- a-Si3N4 slab terminated by NH2 (4.3 nm⁻²) and NH (4.3 nm⁻²), reaction [C2H3O2]* + MoO2Cl2 → Cl* + [C2H3O2]MoO2Cl at a full inhibitor layer of acetic acid (bound by AcOH + NH2* → C2H3O2* + NH3; 4.3 per nm²), less one molecule per cell,, cell footprint 1.16 nm², gas pressure set to 10 Pa: transition-state theory on ωB97M-V//r2SCAN+rVV10 (remark: not checked against measurements; from a constrained structure, not a true saddle; its edge-sharing tetrahedra may be unusually reactive; one patch of a glass that a learned potential made; the slab has a lower form; with estimated vibrations) log10 of the net rate per site in s⁻¹ at 250 °C, ignoring competing reactions -6.0, log10 of the net rate per site in s⁻¹ at 400 °C, ignoring competing reactions -4.6, log10 of the net rate per site in s⁻¹ at 550 °C, ignoring competing reactions -3.9
- amorphous SiO2 with 4.1 OH per nm², reaction O-[C3H9Si]* + Hf(NO3)4 → O-Hf(NO3)3* + [C3H9Si]NO3 at a full inhibitor layer of (dimethylamino)trimethylsilane (bound by SiMe3(NMe2) + H* → SiC3H9* + C2H7N; 2.8 per nm²), 1.45 nm² cell, gas at 10 Pa: transition-state theory on optB88-vdW//r2SCAN+rVV10 (remark: not checked against measurements; one patch of a glass that a learned potential made; the slab has a lower form; with estimated vibrations) log10 of the net rate per site in s⁻¹ at 150 °C, ignoring competing reactions -15.7, log10 of the net rate per site in s⁻¹ at 250 °C, ignoring competing reactions -13.2, log10 of the net rate per site in s⁻¹ at 350 °C, ignoring competing reactions -11.4
- a-HfO2 with a surface OH coverage of 6.7 per nm², reaction O-H* + HfCp2Cl2 → O-Hf(C5H5)Cl2* + CpH (HfCp2Cl2 = dichlorobis(cyclopentadienyl)hafnium) at a full inhibitor layer of acetylacetone (enol) (bound by Hacac + OH* → C5H7O2* + H2O; 3.3 per nm²), cell footprint 1.19 nm², gas pressure set to 10 Pa: transition-state theory on rev-vdW-DF2//r2SCAN+rVV10 (remark: not checked against measurements; from a constrained structure, not a true saddle; one patch of a glass that a learned potential made; the final products' energy is unknown; with estimated vibrations) log10 of the net rate per site in s⁻¹ at 150 °C, ignoring competing reactions -44.1, log10 of the net rate per site in s⁻¹ at 250 °C, ignoring competing reactions -36.1, log10 of the net rate per site in s⁻¹ at 350 °C, ignoring competing reactions -30.7
- pristine Ru(0001), reaction [C4H7O]* + Ru(dmbd)(CO)3 → [C4H7O]Ru(dmbd)(CO)2* + CO (Ru(dmbd)(CO)3 = tricarbonyl(2,3-dimethylbutadiene)ruthenium) at a full inhibitor layer of butanal (bound by butanal → C4H7O* + ½ H2; 3.8 per nm²), cell footprint 1.57 nm², gas pressure set to 10 Pa: transition-state theory on optB88-vdW//r2SCAN+rVV10 (remark: not checked against measurements; a spectator ligand has slipped on or left its metal; from a constrained structure, not a true saddle; the constraint may raise the top; the products lie above the transition state; with estimated vibrations) log10 of the net rate per site in s⁻¹ at 150 °C, ignoring competing reactions -25.4, log10 of the net rate per site in s⁻¹ at 250 °C, ignoring competing reactions -20.7, log10 of the net rate per site in s⁻¹ at 350 °C, ignoring competing reactions -17.5
- amorphous Al2O3 with 7.2 OH per nm², reaction O-H* + MoO2Cl2 → O-MoO2Cl* + HCl at a full inhibitor layer of methanethiol (bound by MeSH + OH* → CH3S* + H2O; 4.5 per nm²), less one molecule per cell,, 1.11 nm² cell, gas at 10 Pa: transition-state theory on HSE06-D3(BJ)//r2SCAN+rVV10 (remark: not checked against measurements; an unconfirmed saddle; one patch of a glass that a learned potential made; the separated products may be too high; the slab has a lower form; with estimated vibrations) log10 of the net rate per site in s⁻¹ at 250 °C, ignoring competing reactions -2.1, log10 of the net rate per site in s⁻¹ at 400 °C, ignoring competing reactions -1.4, log10 of the net rate per site in s⁻¹ at 550 °C, ignoring competing reactions -1.4
- pristine W(110), reaction [C6H4N3]H* + HfCl4 → [C6H4N3]HfCl3* + HCl at a full inhibitor layer of benzotriazole (bound by benzotriazole → C6H5N3*; 2.0 per nm²), cell footprint 1.48 nm², gas pressure set to 10 Pa: transition-state theory on rev-vdW-DF2//r2SCAN+rVV10 (remark: not checked against measurements; an unconfirmed saddle; with estimated vibrations) log10 of the net rate per site in s⁻¹ at 150 °C, ignoring competing reactions -4.8, log10 of the net rate per site in s⁻¹ at 250 °C, ignoring competing reactions -4.1, log10 of the net rate per site in s⁻¹ at 350 °C, ignoring competing reactions -3.7
- clean TiN(100), reaction [C5H7O2]* + Mo(PhEt)2 → [C5H7O2]Mo(PhEt)* + PhEt (Mo(PhEt)2 = bis(ethylbenzene)molybdenum) at a full inhibitor layer of acetylacetone (enol) (bound by Hacac → C5H7O2* + ½ H2; 3.4 per nm²), less one molecule per cell,, cell footprint 1.78 nm², gas pressure set to 10 Pa: transition-state theory on optB88-vdW//r2SCAN+rVV10 (remark: not checked against measurements; from a constrained structure, not a true saddle; its electronic state is in doubt; with estimated vibrations) log10 of the net rate per site in s⁻¹ at 150 °C, ignoring competing reactions -26.0, log10 of the net rate per site in s⁻¹ at 250 °C, ignoring competing reactions -21.4, log10 of the net rate per site in s⁻¹ at 350 °C, ignoring competing reactions -18.2
- bare Cu(110), reaction aniline → NHPh* + H* (by N-H scission), 1.08 nm² cell, gas at 10 Pa: transition-state theory on r2SCAN+rVV10 (remark: this method missed its lab check on sticking probabilities; assumes that the H is carried off) log10 of the net rate per site in s⁻¹ at 150 °C, ignoring competing reactions 1.5, log10 of the net rate per site in s⁻¹ at 250 °C, ignoring competing reactions 3.6, log10 of the net rate per site in s⁻¹ at 350 °C, ignoring competing reactions 4.1, log10 of the net rate per site in s⁻¹ at 450 °C, ignoring competing reactions 3.8